Calculations on monoclinic Ti<sub>4</sub>Co<sub>3</sub>IrRh<sub>4</sub> [P2/c, monoclinic] with hybrid DFT (HSE06) yield a calculated energy gap of 0.00 eV.
Calculations on the (010) surface of Hg2Zn3Te5 [Cm] (6.6 Å film) with DFT-PBEsol yield a calculated energy gap of 1.28 eV.